{"formula": "PdPtSe4", "sg": "#12", "case": "under biaxial strain of +1.5% in the (100) plane", "xc": "r²SCAN+D3(BJ)", "D(E) averaged from about 0.2 eV below to about 0.2 eV above E_F [states/eV per atom]": 0.312, "strain energy per atom [meV atom⁻¹]": 4.744, "⟨σ_∥⟩ (tension positive) [GPa]": 2.501}
{"formula": "AlTiRu", "sg": "#107", "case": "+6.75% shear, axes [110] and [001]", "xc": "DFT-PBEsol", "D(E) averaged from about 0.2 eV below to about 0.2 eV above E_F [states/eV per atom]": 1.193, "average electron speed at the Fermi level [10⁵ m/s]": 1.920, "largest on-site spin moment [Bohr magnetons]": 0.000, "strain energy per atom [meV atom⁻¹]": 19.60, "σ_shear [GPa]": 6.068}
{"formula": "RhKF6", "sg": "#148", "xc": "GAM", "D(E) averaged from about 0.2 eV below to about 0.2 eV above E_F [states/eV per atom]": 0.849, "spin polarization P close to the Fermi level [%]": -100, "largest on-site spin moment [Bohr magnetons]": 1.188}
{"formula": "TiTa4C2N3", "sg": "#156", "xc": "hybrid DFT (HSE06)", "D(E) averaged from about 0.2 eV below to about 0.2 eV above E_F [states/eV per atom]": 0.307, "spin polarization P close to the Fermi level [%]": 29.08, "largest on-site spin moment [Bohr magnetons]": 0.421}